crystal	space group	case	method	ionisation energy [eV]
NaLi5Cu4Be5Sn4SiS20(100) surface	No. 82	-	r2SCAN	5.56
ordered InAs0.5P0.5(110) surface	No. 122	-	r2SCAN	5.26
Mn2HfO6 (manganese hafnium oxide)	No. 162	(10-11) face	r2SCAN	6.72
Cu2Mg8S9 (copper magnesium sulfide)	No. 162	(2-1-12) face	r2SCAN+rVV10	5.00
YAl3C3 (yttrium aluminum carbide)	No. 162	(0001) face	r2SCAN	1.63
wurtzite BAs	P63mc	(10-10) surface	r2SCAN+rVV10	4.83
CuGe2N3(110) surface	No. 36	-	r2SCAN	4.66
BaZr4N6 (barium zirconium nitride)	No. 13	(100) face	r2SCAN	1.47
SnSbSe2I(0001) surface	No. 150	-	r2SCAN+rVV10	5.55
CaAgAsO4(120) surface	No. 62	-	r2SCAN	5.57
BiGaSe3 (bismuth gallium selenide)	No. 40	(010) face	r2SCAN+rVV10	6.04
TiVO4 (titanium vanadium oxide)	No. 51	(011) face	r2SCAN+rVV10	5.32
K2Li2TiO4	P21/c	(100) surface	r2SCAN	4.33
Cs7Ca2H11 (cesium calcium hydride)	No. 139	(001) face	r2SCAN+rVV10	3.38
Mg3Sn3O6N2	R-3m	(01-12) surface	r2SCAN	6.03
Cs2PdAuI5 (cesium palladium gold iodide)	No. 123	(102) face	r2SCAN	4.92